Calculated properties

## Al1 Co2 V1 (#225), neutral Co monovacancy, 32-atom supercell
r2SCAN+rVV10 results
remark: doubtful: the average over energy may be far from the value at the Fermi level itself, and can even change the other way
spin polarisation in the vicinity of the Fermi level: 73.43 %

## Au3 Pd1, thin (111)-oriented layer, about 9 Å thick, with iron in place of the outermost gold
LDA (VWN) results
spin polarisation in the vicinity of the Fermi level: -51.50 %
maximum site-projected spin moment: 2.886 μB

## ThCo2Si2 (I4/mmm)
DFT-r2SCAN results
remark: doubtful: the average over energy may be far from the value at the Fermi level itself, and can even change the other way
spin polarisation in the vicinity of the Fermi level: 22.22 %

## CrMnSb2 (Pnnm)
DFT-PBEsol results
remark: doubtful: the average over energy may be far from the value at the Fermi level itself, and can even change the other way
spin polarisation in the vicinity of the Fermi level: -8.17 %

## Sr3VRuO7 (I4mm), neutral H interstitial, 24-atom cell
DFT-PBE results
spin polarisation in the vicinity of the Fermi level: -3.93 %

## cobalt aluminide (#187), (11-20) slab, thickness t = 6.8 Å
DFT-PBEsol results
remark: doubtful
spin polarisation in the vicinity of the Fermi level: -31.64 %

## B1 Sc1 Se3 (#119), Co dopant on a B site, (001) biaxial strain ε_∥ = -1.5% (ordered-cell indexing), 1 of 5 sublattice sites
DFT (LDA) results
spin polarisation in the vicinity of the Fermi level: -6.23 %
net magnetic moment of the simulation cell (spin only): 3.202 μB
maximum site-projected spin moment: 2.101 μB

## Co1 Fe1, thin (100)-oriented layer, thickness: approx. 8 Å
DFT (LDA) results
remark: doubtful
spin polarisation in the vicinity of the Fermi level: -69.97 %

## LiMgPdSn-type MnFeCoSi, neutral Co on the Si site, 32-atom supercell
DFT (LDA) results
spin polarisation in the vicinity of the Fermi level: 15.98 %
maximum site-projected spin moment: 2.308 μB

## palladium, thin (001)-oriented layer, about 14 Å thick, with copper in place of the outermost palladium
DFT-PBE results
spin polarisation in the vicinity of the Fermi level: -25.52 %

## alpha-iron, (110) slab, thickness t = 6.0 Å
DFT-PBE results
remark: doubtful
spin polarisation in the vicinity of the Fermi level: -48.54 %

## Cs1 Fe1 Se2 (#71), neutral Se monovacancy (2-fold site), 32-atom supercell
DFT-PBE results
remark: doubtful: the average over energy may be far from the value at the Fermi level itself, and can even change the other way
spin polarisation in the vicinity of the Fermi level: 27.49 %

## Mn1 O4 V1 (#65)
DFT-PBE results
remark: doubtful
spin polarisation in the vicinity of the Fermi level: 19.75 %

## Fe1 Ru1, thin (110)-oriented layer, about 8 Å thick, with nickel in place of the outermost ruthenium
DFT-PBE results
spin polarisation in the vicinity of the Fermi level: -20.61 %
maximum site-projected spin moment: 3.069 μB

## awaruite (Ni3Fe), (111) slab, thickness t = 4.0 Å
vdW-DF-C09 results
remark: doubtful
spin polarisation in the vicinity of the Fermi level: -74.77 %

## Au1 Co1 Fe2 (#47), (110) slab, thickness t = 8.7 Å
DFT-PBE results
remark: doubtful
spin polarisation in the vicinity of the Fermi level: -74.80 %

## Mg6Cu16Si7-type Mn6Ni16Ge7
DFT (LDA) results
remark: doubtful: the average over energy may be far from the value at the Fermi level itself, and can even change the other way
spin polarisation in the vicinity of the Fermi level: -11.59 %

## CrPtTe2 (P-3m1), (11-20) surface, 8.4 Å film
DFT-PBE results
remark: doubtful
spin polarisation in the vicinity of the Fermi level: 14.62 %

## Fe1 Ni1 (#187), (11-20) slab, thickness t = 4.9 Å
DFT-r2SCAN results
remark: doubtful
spin polarisation in the vicinity of the Fermi level: -50.11 %

## L12 Ni3Pt (Pm-3m)
DFT-PBEsol results
spin polarisation in the vicinity of the Fermi level: -51.34 %
Hill-averaged shear modulus G_H: 104.0 GPa
modulus of elasticity (Hill average): 272.3 GPa
maximum site-projected spin moment: 0.720 μB
enthalpy of mixing ΔH_mix with respect to pure Fm-3m platinum and Fm-3m nickel: -62.26 meV per atom

## CoCu, (11-20) film, about 7 Å thick, with Ru for the outermost Co
DFT-PBEsol results
spin polarisation in the vicinity of the Fermi level: -40.17 %
maximum site-projected spin moment: 1.803 μB

## Au2 Ti1, thin (001)-oriented layer, about 13 Å thick, with mercury in place of the outermost gold
LDA (VWN) results
remark: doubtful
spin polarisation in the vicinity of the Fermi level: 0.78 %

## Na1 O4 Ti1 W1, neutral Na monovacancy in a sheet, 28-atom supercell
DFT-PBEsol results
remark: doubtful: the average over energy may be far from the value at the Fermi level itself, and can even change the other way
spin polarisation in the vicinity of the Fermi level: 32.94 %

## manganese disulfide (#227), Cr dopant on a Mn site, 12.5% Cr substitution
DFT-PBE results
remark: doubtful: the average over energy may be far from the value at the Fermi level itself, and can even change the other way
spin polarisation in the vicinity of the Fermi level: 16.77 %